Simulation summary

At the LAK on r2SCAN geometries level, an O atom (bonded to 2 Ga and 1 Zn; 2.97 Å from the defect) at interstitial H (charge -1; as H on metal; nearest metals Zn at 1.7 Å, Zn at 1.8 Å, Ga at 3.0 Å, Ga at 3.0 Å and Zn at 3.2 Å) in amorphous InGaZnO4 (remark: such values missed their lab check; a learned potential made the glass; usually not the lowest form at this charge) shows a C_Q(¹⁷O) of 5.85 MHz.